titanium nitride | rSCAN (remark: doubtful: it includes the strain energy of another functional's geometry) | formation energy per atom -1.98 eV/atom [measured: formation enthalpy -337.86 kJ/mol, or -1.7508 eV/atom (298 K)]
Al2GaNP2 (P3m1) | vdW-DF-C09 | formation energy per atom -0.56 eV/atom
lithium thiogallate (Pmmm) | DFT-PBEsol | formation energy per atom -0.63 eV/atom
Ta7WC6Si2 (Cm) | LAK (remark: doubtful: it includes the strain energy of another functional's geometry) | formation energy per atom -0.29 eV/atom